{"compound": "Sr4Al5La", "space_group": "P4/mmm, #123", "method": "SOGGA", "volume per atom [Å³ per atom]": 28.5}
{"compound": "Nb3CoNi2Si3", "space_group": "P3m1, #156", "system": "(0001) biaxial strain, ε = -0.5%", "method": "r2SCAN meta-GGA", "volume per atom [Å³ per atom]": 14.9}